When TlAs4O6Br (P6/mmm) is calculated with rev-vdW-DF2, the formation enthalpy is -1.2 eV/atom. We ran DFT (r2SCAN) on ordered Cd0.5Zn0.5S (P-4m2, #115) and found that its formation enthalpy is -0.9 eV/atom. When NaAlH4 (I-4, #82) is calculated with DFT-PBEsol, the formation enthalpy is -0.1 eV/atom. Measurements on NaAlH4 (I41/a) find a formation enthalpy of -115.5 kJ/mol (298 K). When LiYP2S6 (P-31c) is calculated with r²SCAN+D4, the formation enthalpy is -1.1 eV/atom.